Simulation summary

[HSE06-D3(BJ)//r²SCAN+rVV10 with a CCSD(T) cluster correction] 2×1-reconstructed Si(001), otherwise H-terminated, reaction H2S(g) → SH* + H* (dissociative adsorption) at the two atoms of one dimer (bare Si and bare Si), 2.36 nm² cell (remark: not checked against measurements): adsorption energy before reaction (negative if bound) = -0.65 eV, reaction energy with the separated reactants as the zero of energy, to the product = -2.71 eV
[rev-vdW-DF2//r²SCAN+rVV10] α-cristobalite SiO₂(101) with a surface F concentration of 4.9 × 10¹⁴ atoms/cm², etch step (*O)2SiF2 + ClF3(g) → (*O)SiF3 + *OClF2 (ClF3 breaking the Si-O back bond; once the site has reacted with 1 HF), 1.63 nm² cell (remark: not checked against measurements): reactant adsorption energy (negative if bound) = -0.26 eV
[rev-vdW-DF2//r²SCAN+rVV10] 2×1-reconstructed clean Si(001), reaction AsH2C(CH3)3(g) → AsHC(CH3)3* + H* (dissociative adsorption) at the two atoms of one dimer (bare Ge and bare Ge), 2.36 nm² cell (remark: not checked against measurements): adsorption energy before reaction (negative if bound) = -1.22 eV, reaction energy with the separated reactants as the zero of energy, to the product = -1.64 eV